bare Ag(111) following oxygen adsorption, 27.8 × 10¹⁴ cm⁻² O added, reaction 1/2 O2(g) → O(surface), 0.86 nm² supercell
functional: rev-vdW-DF2//r2SCAN+rVV10
remark: r2SCAN+rVV10 missed its lab check; a rebuilt layer, which a real surface needn't reach; the slab may be too thin
mean ΔE_rxn from zero up to this coverage: -0.32 eV
average ΔE of reaction over the coverage range from 20.9 per nm² to the present coverage: -0.13 eV

clean (100) facet of ZrN, ordered monolayer of the phosphonic acid C6H7O3P (R-PO(OH)2 → RPO3H* + ½ H2, R = phenyl), grafting density 3.82 molecules/nm², 2 per simulation cell
functional: r2SCAN+rVV10 on rev-vdW-DF2 geometries
remark: not checked against measurements
energy change per molecule on reaction of the gas with the uncoated surface (negative if energy is released): -4.51 eV
substrate work function before coating: 2.29 eV

amorphous Si3N4 with NH2 and NH surface densities of 4.3 and 4.3 nm⁻², etch step (*N)SiF3 + HF(g) + HF(g) → *NH + HF(g) + SiF4(g) (HF breaking the last Si-N back bond, with a second HF as the proton's relay; once the site has reacted with 2 HF), initial d(Si-F) = 1.57, 1.58, 1.59 Å and d(Si-N) = 1.68 Å at the reacting Si, 1.68 Å bond broken, cell area 1.16 nm²
functional: rev-vdW-DF2//r2SCAN+rVV10
remark: r2SCAN+rVV10 missed its lab check on barriers; a barrierless path may exist; a higher saddle may lie on the way; its edge-sharing tetrahedra may be unusually reactive; one patch of a glass that a learned potential made; one site of one small amorphous model; the reference surface relaxed to a lower form; the saddle covers only a later part of the step; the surface is metastable, as it has a lower form
transition state energy ETS referenced to the free reactants: -0.65 eV

argutite (germanium dioxide), Os substitutional on Ge (Os_Ge), μ_tot(q = +1) = 3 μB, μ_tot(q = 0) = 2 μB
functional: HSE06
remark: the spin is unsure; such energies were too low in their lab check
vertical PL energy, conduction band electron captured by the defect at q = +1: 1.37 eV
vertical photoionization energy for electron emission from charge state 0: 2.80 eV
Eem^vert (h⁺ capture, initial q = 0): 0.97 eV
E_abs for hole photoemission to the valence band from q = +1 (vertical): 2.40 eV

hafnium oxide (HfO2) [Pca21], Sc-Si pair (Sc_Hf–Si_Hf), charge -2, spin 1/2, about C1 symmetry, nucleus: O with 3 Hf at 2.07 to 2.18 Å, 2.58 Å from the atom with the most spin
functional: HSE06
remark: the electron may be partly the host's own
p contribution to the site's PAW-sphere spin magnetisation: 0.014 electrons

perovskite SrZrO3 with 1 Zn for Zr and 2 Ta for Zr in 8 formula units, lowest arrangement found, stress-free, space group P-1, pseudocubic axes a ≤ b ≤ c
functional: LDA
remark: the same calculation in PBEsol on the r2SCAN+rVV10 structure missed its lab check
ion-clamped dielectric constant in the a direction: 4.72
high-frequency dielectric constant along b: 4.70
high-frequency relative permittivity parallel to the c axis: 4.71

aluminum nitride (AlN), W substitutional on Al (W_Al), μ_tot(q = -1) = 4 μB, μ_tot(q = -2) = 5 μB
functional: HSE06 + one-dimensional multiphonon theory
remark: the carrier changes its orbital on the way; such values missed their lab check badly, and real capture can be far faster
σn (direct multiphonon, 300 K, q = -1): 1.7e-18 cm²
σn (direct multiphonon, 150 K, q = -1): 7.1e-20 cm²
σn (direct multiphonon, 450 K, q = -1): 6.7e-18 cm²
Cn (300 K, direct multiphonon capture, defect charge q = -1 before capture): 3.6e-11 cm³/s
activation energy of the electron capture cross-section near 300 K, charge state -1: 0.10 eV

carbon (C) [Fd-3m], Cu substitutional (Cu_C), charge state -1, 2 unpaired electrons
functional: r2SCAN + T-matrix
remark: not checked against measurements; leaves out scattering by the defect's spin or reorientation; rough, as its spin state depends on the k-points
f_res,min from the phonon scattering phase shifts, sharp or broad resonance: 6.3 THz

gas-phase protolysis Sc(Me-amd)3 + HCl → Sc(Me-amd)2Cl + HMe-amd, HMe-amd: N,N'-dimethylacetamidine, Me-amd: N,N'-dimethylacetamidinate
functional: ωB97X-D3(BJ)
reacting Sc-N bond length in reactant 1: 2.18 Å
Mayer bond order of the reacting Sc-N bond in the first reactant: 0.99
Hirshfeld partial charge on the Sc atom of the first reactant: 0.50 e
separation between the H and Cl atoms of the second reactant's reacting bond: 1.28 Å
H-Cl Mayer BO (reacting bond, reactant 2): 0.99

O_i near the a-Al2O3/a-InGa3Zn2O8 interface, 4.4 Å into amorphous InGa3Zn2O8 from interface 1, bonded to 1 In + 2 O at charge +2 and to 1 Ga + 1 In + 1 Zn at charge -2
functional: HSE06
remark: one site in one model; its depth differs with its charge; this method missed its lab check
U_eff = E(q+1) + E(q−1) − 2E(q) at q = +1: 0.12 eV

amorphous In-Zn oxide (In:Zn = 1:2), O atom (neighbours Zn at 1.96 Å (which has 4 O), Zn at 2.01 Å (4 O), Zn at 2.02 Å (4 O), In at 2.13 Å (5 O)), defect-free, quenched sample 6, 1 eV broadening, energy scale calibrated to ZnO's measured peak
functional: r2SCAN with a full core hole
remark: such values missed their lab check; a learned potential made the glass
E_onset (O K-edge, σ = 0.25 Mb): 532.15 eV
absorption-weighted mean photon energy ⟨E⟩ at the O K edge from 528 to 548 eV: 538.40 eV
position of the 1st of 2 absorption peaks at the O K edge: 534.0 eV
O K-edge NEXAFS peak energy (2nd peak out of 2): 539.1 eV

amorphous Ga-Zn-O with Ga:Zn = 1:5, O atom (bonded to 1 Ga and 3 Zn; 3.08 Å from the defect) at an O vacancy (charge 0; the missing O was bonded to 4 Zn; nearest metals Zn at 1.5 Å, Zn at 1.8 Å, Zn at 1.9 Å, Zn at 2.5 Å and Zn at 3.3 Å)
functional: r2SCAN
remark: such values missed their lab check; a learned potential made the glass
¹⁷O quadrupole coupling C_Q (eQV_zz/h): -3.04 MHz
asymmetry ηQ of the quadrupole coupling tensor: 0.11

aqueous-phase reaction of H2O with Ge(GeH3)(OH)2-GeH3 (Ge cluster model) that breaks the Ge-Ge bond, associative reaction in pure water with 4 more waters included explicitly
functional: PBE0-D3(BJ)/SMD//B3LYP-D4
remark: this method missed its lab check
relative Gibbs energy of the pre-reactive complex (25 °C, separated reactants as zero): 9.7 kJ mol⁻¹
free energy of intermediate 1 (adduct) at 25 °C with respect to the separated reactants: 90.8 kJ mol⁻¹
relative Gibbs energy ΔG of INT2 (bond cleaved, incoming group bound to the central atom, 25 °C, separated reactants as zero): 127.1 kJ mol⁻¹
relative Gibbs energy of the post-reaction complex (25 °C, separated reactants as zero): 18.8 kJ mol⁻¹

amorphous In-Ga-O with In:Ga = 1:2, Ga atom (bonded to 4 O at 1.84 to 1.90 Å), pristine structure from quench run 7
functional: HSE06 on r2SCAN geometries
remark: such values missed their lab check; a learned potential made the glass
nuclear quadrupole coupling constant C_Q of ⁷¹Ga: -16.1 MHz

bare (110) face of RuAl, N atom (bonded to 2 C and Hf, and to Ru of the surface; one of 2 alike) of intact adsorbed HfCp(NMe2)3, coverage 1.00 × 10¹⁴ cm⁻²
functional: r2SCAN ΔSCF on r2SCAN+rVV10 geometries
remark: not checked against measurements; partly dissociated, with a bond stretched by over 18%; at best metastable, as a reacted form is lower
core-level N 1s binding-energy shift (relative to N bonded to 2 C and Hf in gaseous HfCp(NMe2)3, a mean over 3 such atoms, after adding the adsorbate-free surface's work function): 0.39 eV
initial-state part of the N 1s shift (relative to N bonded to 2 C and Hf in gaseous HfCp(NMe2)3, a mean over 3 such atoms, after adding the adsorbate-free surface's work function): 2.48 eV
final-state (screening) part of the N 1s shift (relative to N bonded to 2 C and Hf in gaseous HfCp(NMe2)3, a mean over 3 such atoms, after adding the adsorbate-free surface's work function): -2.09 eV

cubic scandium oxide [Ia-3], vacancy-H pair (V_O–H_i), in the q = +1 charge state
functional: r2SCAN
remark: the H fills the vacancy
average net Bader charge of 4 scandium atoms at a distance of 2.2 Å from the defect centre: 2.04 e
Q_O (Bader, single atom at r = 2.6 Å from the defect centre): -1.39 e
average net Bader charge of 3 oxygen atoms at a distance of 2.7 Å from the defect centre: -1.39 e
Q_O (Bader, single atom at r = 2.8 Å from the defect centre): -1.39 e
average net Bader charge of 4 oxygen atoms at a distance of 3.2 Å from the defect centre: -1.38 e
average net Bader charge of 2 oxygen atoms at a distance of 3.4 Å from the defect centre: -1.38 e

reaction Co(acac)2* → Co(acac)* + acac* on Co/Si-terminated CoSi(100) precovered with 3.8 I per nm², 1.56 nm² cell, acac: acetylacetonate
functional: harmonic transition-state theory on rev-vdW-DF2
remark: this method missed its lab check on clean surfaces' barriers; a pose with a barely broken bond is lower; an adsorbed state may be short-lived; the surface itself rearranges; the search may have missed a lower arrangement of the layer; a lower path may have been missed; only an estimate, as no saddle converged; may be too fast, as any rise to the separated fragments isn't counted
log10(k1/s⁻¹), forward step, T = 200 °C: 8.1
log10(k1/s⁻¹), forward step, T = 300 °C: 9.0
log10(k1/s⁻¹), forward step, T = 400 °C: 9.5

gas-phase reaction between Si(OCH3)4 and NH2 yielding Si(OCH2)(OCH3)3 and NH3 by abstraction
functional: r2SCAN-D4//ωB97X-D3(BJ)
remark: the same calculation in ωB97M-V missed its lab check on activation energies
doublet TS enthalpy relative to isolated reactants (T = 298 K): -0.5 kJ mol⁻¹

Ni2Al3 [P-3m1], vacancy-assisted Ta migration, on the Al sublattice, in a pair with one Al vacancy
functional: PBEsol on r2SCAN geometries
remark: the same calculation in r2SCAN missed its lab check
extrinsic diffusion activation energy (fixed vacancy concentration): 0.54 eV

a-Ga2O3, O atom (of a hydroxyl; neighbours Ga at 1.90 Å (which has 5 O), Ga at 2.10 Å (6 O); H at 0.973 Å; 0.97 Å from the defect) at interstitial H (charge +1; as a hydroxyl; nearest metals Ga at 2.3 Å, Ga at 2.6 Å, Ga at 2.7 Å, Ga at 2.7 Å and Ga at 2.9 Å)
functional: HSE06 ΔSCF on r2SCAN geometries
remark: a learned potential made the glass; without the cell's charged background, about 0.2 eV higher per unit of positive charge
O 1s XPS binding energy shift vs. the mean over O atoms in the defect-free film: 1.31 eV

4H-silicon carbide [P63mc], complex of a Ge substitutional on Si and a vanadium substitutional on Si, 4H polytype, charge 0, spin 1/2, on the hexagonal site of Si and the quasi-cubic site of Si, about Cs symmetry, nucleus: V with 4 C at 1.95 to 1.98 Å, part of the defect and with the most spin
functional: PBEsol on HSE06 geometries
remark: transition-metal guests' couplings missed their lab check; the orbital term is left out, and may be large
Fermi contact contribution to the ⁵¹V hyperfine coupling: -59.1 MHz
b(⁵¹V) (A∥ = a + 2b): -82.6 MHz

Be on Ta's site in amorphous Ru50Ta50, mean over sites
functional: RPBE on r2SCAN geometries
remark: not checked against measurements; a learned potential made the glass; only 2 sites gave a value
substitution energy relative to bulk Be and bulk Ta: 0.62 eV

a single Zn adatom on Al(110)
functional: RPBE
remark: the same calculation in r2SCAN+rVV10 missed its lab check on metal adatoms
ΔE_ads from the free atom (negative = exothermic): -0.878 eV

an extra O atom in amorphous Ti38B25N37, in one cell, at the highest saddle of the easiest endless path, with nearby atoms B 1.39, Ti 1.92, Ti 1.99 Å away, without zero-point energy
functional: r2SCAN
remark: not checked against measurements; a cell of the glass isn't fully settled; the settled glass's own saddles weren't calculated, which makes the barrier unsure; for H in metallic glasses such barriers are mostly above the measured ones; a learned potential made the glass
activation energy Qp for permeation from gaseous triplet O2 on a per-atom basis: -1.83 eV
diffusivity activation energy (Ea): 2.96 eV

amorphous In-Zn oxide (In:Zn = 2:1), Zn atom (bonded to 4 O at 2.01 to 2.08 Å), defect-free, quenched sample 5
functional: HSE06 on r2SCAN geometries
remark: such values missed their lab check; a learned potential made the glass
C_Q(⁶⁷Zn): 19.6 MHz

boron nitride (BN) [F-43m], Be-O pair (Be_B–O_N), energetically preferred configuration in each charge state
functional: r2SCAN
remark: not checked against measurements
minimum principal component of the elastic dipole tensor for q = 0 (positive = expansive): 4.4 eV
middle principal value of the elastic dipole tensor Pij at q = 0 (positive = expands the crystal): 6.2 eV
elastic dipole tensor, max. principal value (q = 0, > 0 for expansion): 6.2 eV

the intermediate in the aqueous oxidation of the Al-N bond of Al(OH)2(H2O)-NH2 (a cluster model of AlN) by H2O2, 3 further explicit waters, etchant at 1 mol/L, multistep oxidation; at this point: with the bond whole and a new group other than water on the metal
functional: B3LYP-D4/C-PCM
internuclear distance of the scissile Al–N bond to the leaving group: 2.032 Å

ordered AlSb0.5As0.5 [P-4m2], S substitutional on As (S_As), alloy with an ordered atomic arrangement
functional: r2SCAN+rVV10
QTAIM charge of the S atom with the defect in the +1 charge state: -1.66 e

aqueous cleavage of the Ge-Ge bond of Ge(OH)3-GeH3 (a cluster model of germanium) by HF with H3O⁺, 1 M pre-complexed etchant, +3 explicit H2O, associative route, alternative to the lowest route found
functional: LC-ωPBE-D3(BJ)/SMD//B3LYP-D4
remark: this method missed its lab check; ωB97M-V's barriers for Ge and SiGe are far above those from measured etch rates
Gibbs energy of activation at 25 °C taken as the largest increase from the reactants or any preceding minimum: 200.9 kJ mol⁻¹

tantalum hemicarbide (Ta2C) [P-3m1], B bound to the C vacancy, B adjacent to 6 Ta
functional: r2SCAN
remark: not checked against measurements
Eb of interstitial B to the vacancy (no ZPE, Eb > 0 for attraction): 3.29 eV
binding energy Eb between the vacancy and the B interstitial (zero-point vibrations included, positive if binding is favourable): 3.28 eV

amorphous In-Zn oxide (In:Zn = 1:3), O atom (bonded to 4 Zn; 3.05 Å from the defect) at an O vacancy (charge 0; the missing O was bonded to 1 In and 3 Zn; nearest metals Zn at 1.5 Å, Zn at 1.5 Å, In at 2.1 Å, Zn at 2.5 Å and Zn at 3.0 Å)
functional: LAK on r2SCAN geometries
remark: such values missed their lab check; a learned potential made the glass; it may ionize in a larger cell
¹⁷O quadrupole coupling C_Q (eQV_zz/h): -2.18 MHz

amorphous In-Ga-O with In:Ga = 3:1, O atom (bonded to 3 In and 1 Ga at 1.85 to 2.60 Å), pristine structure from quench run 5
functional: HSE06 on r2SCAN geometries
remark: such values missed their lab check; a learned potential made the glass
¹⁷O quadrupole coupling C_Q (eQV_zz/h): 4.02 MHz